Computed values

NdBrF2 in No. 166 by r²SCAN+rVV10 → hole polaron level above the VBM 2.44 eV, self-trapping energy E_ST of a hole 0.77 eV, energy barrier for small-polaron hopping of holes 0.00 eV
(0001)-oriented Bi3Cd5O12 surface in No. 148 by DFT-r2SCAN → specific surface energy 0.52 J/m²
Li3Ni4SbO8 in No. 12 by DFT-HSE06 → calculated energy band gap 3.28 eV
LiIrGe4 in I4/mcm by r²SCAN+rVV10 → area fraction of {001} facets in the Wulff shape 10.6 %
Hf2NiAs in No. 11 by DFT-r2SCAN → modulus of elasticity in shear 92 GPa, Young's modulus 232 GPa
BaUO4 in Pbcm by TASK → calculated difference between the minimum direct gap and the fundamental gap with the TASK functional 0.00 eV
TiRuSi in Ima2, (121) surface by DFT-r2SCAN → specific surface energy 2.52 J/m²
La3Co4B4N3 in I4/mmm by DFT-r2SCAN → density ρ 7.29 g/cm³, energy above the convex hull of competing phases 43 meV per atom, cohesive energy 5.84 eV per atom, Fermi-level density of states 0.16 per eV per atom
Ag3BiSe4 in C2/m, (111) surface by r²SCAN+rVV10 → specific surface energy 0.58 J/m²
Fe13Zn3 in No. 38 by DFT-r2SCAN (remark: 40% if the elements aren't told apart) → percentage of total facet area from the dominant form in the equilibrium morphology 33 %
(010)-oriented Sc5Sb4Se surface in No. 71 by DFT-r2SCAN → work function 3.89 eV
Zr5C4 in P-1 by DFT-r2SCAN → net spin moment 0.00 μB per atom
YScSe3 in Cmcm, neutral Sc vacancy, Sc-rich by DFT-r2SCAN → formation energy 6.25 eV
chalcopyrite AgGaS2 in I-42d by an optimally tuned hybrid with spin-orbit coupling → calculated energy band gap 2.62 eV [observed: band gap 2.55 eV (chalcopyrite)]
tetragonal tungsten bronze Ba3Nb5O15 by r²SCAN+rVV10 → net spin moment 0.00 μB per atom
MgZnGe in No. 62 by r²SCAN+rVV10 → density ρ 5.15 g/cm³, energy above the convex hull of competing phases 29 meV per atom, cohesive energy 2.66 eV per atom, Fermi-level density of states 0.18 per eV per atom